First-principles data

| Compound | Space group | Case | Functional | Remark | log₁₀ c<sub>eq</sub> (dissolved O atoms per host atom, T = 100 °C) | log₁₀ c<sub>eq</sub> (dissolved O atoms per host atom, T = 400 °C) | log₁₀ c<sub>eq</sub> (dissolved O atoms per host atom, T = 800 °C) |
|---|---|---|---|---|---|---|---|
| Ti (titanium) | P6<sub>3</sub>/mmc, hexagonal | bound vacancy–oxygen pair, equilibrium vacancies, 1 bar H<sub>2</sub>O + 1 bar H<sub>2</sub>, compound formation excluded | r2SCAN+rVV10 on rescaled r2SCAN geometries | not checked against measurements; a site further from the vacancy may bind it more; beyond the dilute limit, so only a formal value | 18.0 | 9.4 | 5.5 |
| NbAl<sub>3</sub> (niobium trialuminide) | I4/mmm, tetragonal | point defect O<sub>i</sub>, p(O<sub>2</sub>) = 1 bar, compound formation neglected | DFT-r2SCAN | not checked against measurements; beyond the dilute limit, so only a formal value | 16.5 | 7.1 | 2.8 |
| CoSi (cobalt monosilicide) | P2<sub>1</sub>3, cubic | point defect O<sub>i</sub>, H<sub>2</sub>O and H<sub>2</sub> partial pressures of 1 bar each, compound formation neglected | RPBE on rescaled r2SCAN geometries | not checked against measurements | -52.4 | -30.1 | -19.6 |
| AuAl<sub>2</sub> (purple gold) | Fm-3m, cubic | point defect O<sub>i</sub>, p(O<sub>2</sub>) = 1 bar, compound formation neglected | r2SCAN+rVV10 on rescaled r2SCAN geometries | not checked against measurements; beyond the dilute limit, so only a formal value | 22.0 | 10.6 | 5.4 |
| Ru (ruthenium metal) | P6<sub>3</sub>/mmc, hexagonal | point defect O<sub>i</sub>, H<sub>2</sub>O and H<sub>2</sub> partial pressures of 1 bar each, compound formation neglected | PBEsol on rescaled r2SCAN geometries | the same calculation in r2SCAN missed its lab check on heats of solution | -52.6 | -30.2 | -19.6 |
| TiSi<sub>2</sub> (titanium disilicide) | Fddd, orthorhombic | point defect O<sub>i</sub>, p(O<sub>2</sub>) = 1 bar, compound formation neglected | PBEsol on rescaled r2SCAN geometries | not checked against measurements; beyond the dilute limit, so only a formal value | 9.0 | 2.9 | 0.2 |
| Ni (nickel) | Fm-3m, cubic | point defect O<sub>i</sub>, ferromagnetic, H<sub>2</sub>O and H<sub>2</sub> partial pressures of 1 bar each, assuming no compound formation | PBEsol on rescaled RPBE geometries | the same calculation in RPBE missed its lab check on heats of solution | -41.5 | -23.9 | -15.6 |
| Ag | Fm-3m | interstitial O, under 1 bar each of H2O and H2, if no compound forms | RPBE on rescaled r2SCAN geometries | the same calculation in r2SCAN missed its lab check on heats of solution | -38.0 | -21.8 | -14.2 |